With r2SCAN + SOC, we obtain for electrons in the conduction band of HoMgIn intermetallic [P-62m, No. 189] (remark: The undoped crystal's own electrons and holes change the coefficient by 10 μV/K or more up to 10²¹ per cm³ at 300 K, up to 10²¹ at 600 K and up to 10²¹ at 900 K, and the second set's often at heavier doping and lower temperature too. Those values hang on the overlap, and on giving electrons and holes the same relaxation time. r2SCAN can close a real gap. In the DFT code and without spin-orbit coupling, HSE06 gives these bands no gap) a Seebeck coefficient at 600 K (doping 1e+18 per cm³) of -26 μV/K, a Seebeck coefficient at 600 K (doping 1e+19 per cm³) of -26 μV/K, a Seebeck coefficient at 600 K (doping 1e+20 per cm³) of -27 μV/K and a Seebeck coefficient at 600 K (doping 1e+21 per cm³) of -30 μV/K.